Computed values

| formula | space group | theory | remark | conduction-band effective mass [m₀] |
|---|---|---|---|---|
| Pb6SeTe5 | C2/m | TASK | doubtful | 0.17 |
| AgScSe2 | I-42d | DFT (r2SCAN) | - | 1.05 |
| Mg₂HgZnSe₄ | R3m | DFT-PBEsol | - | 0.08 |
| Rb₂CaThS₄ | P2/m | LMBJ | - | 1.71 |
| InGa₂P₂As | Cm | DFT-PBEsol | - | 0.06 |
| Al2SeSCl2 | P-1 | vdW-DF-cx | doubtful | 0.49 |
| HfPt₂O₆ | P-31m | DFT-PBEsol | doubtful | 0.78 |
| KAlSnO₄ | I-4 | hybrid DFT (HSE06) | - | 0.49 |